[r2SCAN+rVV10//rev-vdW-DF2] reaction Ru(EtCp)(dmpd)* + O* → Ru(cyclo[C(CHCH3)CHCHCHCH])(dmpd)* + OH* on Ru(0001) precovered with 7.5 O per nm², 1.59 nm² cell, dmpd: 2,4-dimethylpentadienyl (remark: the same calculation in rev-vdW-DF2 missed its lab check on clean surfaces' barriers; the barrier may be too high, as the path starts above the reactants' lowest state): activation barrier from the separately adsorbed reactants = 1.68 eV
[RPBE//rev-vdW-DF2] MoOCl4* + B* → MoOCl3* + BCl* over Mo(110) at an B precoverage of 23.2 per nm², cell cross-section 1.12 nm^2 (remark: an adsorbed state may be short-lived; the barrier may be too high, as the path starts above the reactants' lowest state; DFT didn't follow the whole path): activation barrier from the separately adsorbed reactants = 1.51 eV